{"formula": "RhSi", "sg": "P2_13", "case": "B20 structure, [100] uniaxial tensile loading, lateral stresses relaxed to zero", "xc": "DFT (r2SCAN)", "true stress σ at a tensile strain of 6.2% [GPa]": 7.42, "true stress σ at a tensile strain of 7.5% [GPa]": 6.65}
{"formula": "ScN", "sg": "Fm-3m", "case": "tensile axis ∥ [111], all other σ_ij = 0", "xc": "RPBE", "remark": "past the first instability in r2SCAN", "true stress σ at a tensile strain of 10% [GPa]": 35.8, "true stress σ at a tensile strain of 12.5% [GPa]": 43.5, "true stress σ at a tensile strain of 15% [GPa]": 50.5, "true stress σ at a tensile strain of 17.5% [GPa]": 56.7, "true stress σ at a tensile strain of 20% [GPa]": 62.2, "true stress σ at a tensile strain of 22.5% [GPa]": 66.9}
{"formula": "LiF", "sg": "Fm-3m", "case": "tensile axis ∥ [111], all other σ_ij = 0", "xc": "RPBE", "true stress σ at a tensile strain of 15% [GPa]": 17.0}
{"formula": "PtAl2", "sg": "Fm-3m", "case": "fluorite-type structure, uniaxial strain normal to (111), lateral lattice fixed", "xc": "DFT (r2SCAN)", "true stress σ at a tensile strain of 1.2% [GPa]": 2.45, "true stress σ at a tensile strain of 3% [GPa]": 5.80, "true stress σ at a tensile strain of 6% [GPa]": 10.8, "true stress σ at a tensile strain of 9% [GPa]": 15.0, "true stress σ at a tensile strain of 12% [GPa]": 18.3, "true stress σ at a tensile strain of 15% [GPa]": 20.8}
{"formula": "Ru", "sg": "P6_3/mmc", "case": "ordered substitutional alloy with Pt occupying 1/16 of the Ru sites, electrically neutral P-6m2 cell of Ru15Pt, tensile test along [0001], fully relaxed apart from the imposed strain", "xc": "DFT-PBEsol", "true stress σ at a tensile strain of 1% [GPa]": 5.88, "true stress σ at a tensile strain of 2.5% [GPa]": 14.1, "true stress σ at a tensile strain of 5% [GPa]": 26.2, "true stress σ at a tensile strain of 7.5% [GPa]": 35.8, "true stress σ at a tensile strain of 8.8% [GPa]": 39.1, "true stress σ at a tensile strain of 9.4% [GPa]": 40.3}
{"formula": "Mo", "sg": "Im-3m", "case": "ordered substitutional alloy with Pb occupying 1/16 of the Mo sites, Mo15Pb cell in Pm-3m, no net charge, uniaxial-stress tension in [100], other stress components zero", "xc": "DFT (r2SCAN)", "true stress σ at a tensile strain of 15% [GPa]": 21.7, "true stress σ at a tensile strain of 17.5% [GPa]": 20.7}
{"formula": "AlAs", "sg": "F-43m", "case": "under uniaxial strain perpendicular to (111), in-plane lattice parameters fixed", "xc": "DFT-PBEsol", "true stress σ at a tensile strain of 1.2% [GPa]": 1.65, "true stress σ at a tensile strain of 3% [GPa]": 4.03, "true stress σ at a tensile strain of 6% [GPa]": 7.52, "true stress σ at a tensile strain of 9% [GPa]": 10.4, "true stress σ at a tensile strain of 12% [GPa]": 12.5, "true stress σ at a tensile strain of 15% [GPa]": 13.8}
{"formula": "CdS", "sg": "F-43m", "case": "tensile axis ∥ [111], all other σ_ij = 0", "xc": "DFT-PBEsol", "true stress σ at a tensile strain of 1% [GPa]": 0.70, "true stress σ at a tensile strain of 2.5% [GPa]": 1.79, "true stress σ at a tensile strain of 5% [GPa]": 3.65, "true stress σ at a tensile strain of 7.5% [GPa]": 5.58, "true stress σ at a tensile strain of 10% [GPa]": 7.47, "true stress σ at a tensile strain of 12.5% [GPa]": 9.20}
{"formula": "NbAl3", "sg": "I4/mmm", "case": "D022 structure, under a constant hydrostatic pressure of 4 GPa, in tension along [001], other stresses relaxed, stress and strain counted from the hydrostatic state", "xc": "DFT (r2SCAN)", "remark": "past the first instability in r2SCAN", "true stress σ at a tensile strain of 32.5% [GPa]": 35.8}
{"formula": "Ga2O3", "sg": "R-3c", "case": "corundum-type, [0001] tensile loading, remaining stresses kept at zero", "xc": "DFT (r2SCAN)", "remark": "past the first instability in r2SCAN", "true stress σ at a tensile strain of 12.5% [GPa]": 36.9, "true stress σ at a tensile strain of 15% [GPa]": 43.0, "true stress σ at a tensile strain of 17.5% [GPa]": 48.2, "true stress σ at a tensile strain of 20% [GPa]": 49.3, "true stress σ at a tensile strain of 21.2% [GPa]": 49.2, "true stress σ at a tensile strain of 22.5% [GPa]": 44.9}
{"formula": "CoAl", "sg": "Pm-3m", "case": "tensile axis ∥ [110], all other σ_ij = 0", "xc": "RPBE", "remark": "past the first instability in r2SCAN", "true stress σ at a tensile strain of 27.5% [GPa]": 32.4, "true stress σ at a tensile strain of 30% [GPa]": 31.9}
{"formula": "ZrN", "sg": "Fm-3m", "case": "in tension along [210], other stresses relaxed", "xc": "DFT-PBEsol", "true stress σ at a tensile strain of 15% [GPa]": 33.8, "true stress σ at a tensile strain of 16.2% [GPa]": 33.9, "true stress σ at a tensile strain of 17.5% [GPa]": 33.8, "true stress σ at a tensile strain of 20% [GPa]": 32.7}